DFT results

Within r2SCAN meta-GGA, Ba$_{3}$Al$_{2}$Si$_{2}$ [Immm, orthorhombic] is found to have an electronic DOS in a window of about ±0.2 eV centered on the Fermi energy of 0.430 states/eV per atom.
Within rVV10, a TiMoN$_{2}$(10-10) slab [P-3m1, trigonal] (film 9.7 angstroms in thickness) is found to have an electronic DOS in a window of about ±0.2 eV centered on the Fermi energy of 0.437 states/eV per atom.
Within DFT (PBE), Fe$_{3}$Co$_{2}$Ni [P4/mmm, tetragonal] is found to have an electronic DOS in a window of about ±0.2 eV centered on the Fermi energy of 1.079 states/eV per atom, a spin polarization ratio near the Fermi energy of -71.46 %, an arithmetic mean of the Voigt and Reuss shear moduli of 56.27 GPa, a VRH Young's modulus of 153.2 GPa, a single-crystal elastic constant C11 of 210.1 GPa and a single-crystal elastic constant C12 of 178.7 GPa.
Within DFT (PBEsol), Zr$_{2}$Ni [I4/mcm, tetragonal] is found to have an electronic DOS in a window of about ±0.2 eV centered on the Fermi energy of 1.027 states/eV per atom.
an Ag$_{2}$Ti$_{2}$SiGe(100) slab [Pmn2$_{1}$, orthorhombic] (film 7.6 angstroms in thickness) was studied in r2SCAN meta-GGA, where its electronic DOS in a window of about ±0.2 eV centered on the Fermi energy equals 0.819 states/eV per atom.
Within r2SCAN meta-GGA, a slab cut parallel to the (100) plane of Zr$_{2}$Zn (thickness t ≈ 8 Å) is found to have an electronic DOS in a window of about ±0.2 eV centered on the Fermi energy of 1.060 states/eV per atom.
CaMg [R-3m] was studied in AM05, where its electronic DOS in a window of about ±0.2 eV centered on the Fermi energy equals 1.014 states/eV per atom and its mean magnitude of the group velocity on the Fermi surface equals 4.848 10⁵ m/s.
a LiSn$_{2}$As$_{2}$(11-20) slab [R-3m, rhombohedral] (film 8.0 angstroms in thickness) was studied in DFT (PBEsol), where its electronic DOS in a window of about ±0.2 eV centered on the Fermi energy equals 0.312 states/eV per atom.
a fcc Ir(110) slab [Fm-3m, cubic] (film 5.5 angstroms in thickness) was studied in DFT (PBE), where its electronic DOS in a window of about ±0.2 eV centered on the Fermi energy equals 1.846 states/eV per atom.
MgZr [R-3m, rhombohedral] was studied in r2SCAN meta-GGA, where its electronic DOS in a window of about ±0.2 eV centered on the Fermi energy equals 0.551 states/eV per atom and its mean magnitude of the group velocity on the Fermi surface equals 4.471 10⁵ m/s.
Within DFT-LDA, an In$_{6}$Al(100) slab [C2/m, monoclinic] (film 17.5 angstroms in thickness) is found to have an electronic DOS in a window of about ±0.2 eV centered on the Fermi energy of 0.491 states/eV per atom.
Within DFT (PBE), epsilon-Ti$_{2}$N [P4$_{2}$/mnm, tetragonal] is found to have an electronic DOS in a window of about ±0.2 eV centered on the Fermi energy of 0.492 states/eV per atom.